monoclinic hafnium oxide (space group P21/c), Ba–Nb defect pair (Ba_{Hf}–Nb_{Hf}), charge state -1 by r2SCAN → Bader charge of Hf (one atom 4.4 Å from the defect's centre) 2.64 e, Bader charge of O (one atom 5.8 Å from the defect's centre) -1.28 e